Simulation summary

1. Pb4Cd3SnSe8 (Pm), neutral Se vacancy (site 5 of 8), 32-atom cell, from the pure elements: HSE06 hybrid DFT formation energy 1.93 eV
2. Sn2PtS2Se4 (P3m1), neutral Se vacancy (site 2 of 4), 36-atom cell, from the pure elements: r2SCAN meta-GGA (remark: doubtful: it includes the strain energy of another functional's geometry) formation energy 1.45 eV
3. Y6As5Bi (C2/m), neutral H_{i} defect, 36-atom supercell, elemental reference states: HSE06 hybrid DFT (remark: doubtful: it includes the strain energy of another functional's geometry) formation energy 1.09 eV
4. ZrPtSSe3 (Pm), neutral S_{Pt} defect, 24-atom supercell, elemental reference states: LAK (remark: doubtful: it includes the strain energy of another functional's geometry) formation energy 3.09 eV
5. MgAu6In (P-6m2), neutral Va_{Au} defect (site 2 of 2), 24-atom supercell, elemental reference states: r2SCAN-L (remark: doubtful: it includes the strain energy of another functional's geometry) formation energy 0.21 eV
6. CaPtZnAl2 (I4mm), neutral O_{i} defect, 25-atom supercell, elemental reference states: MACE-MPA-0 (machine-learned potential) formation energy -3.59 eV
7. LiAg2SbS4 (I-4), neutral Ag_{Sb} defect, 32-atom supercell, elemental reference states: DFT (PBEsol) formation energy 2.86 eV
8. Zn2Ga3Al6 (R-3m), neutral Ga_{Zn} defect, 44-atom supercell, elemental reference states: PET-OMAD-S (machine-learned potential) formation energy -0.01 eV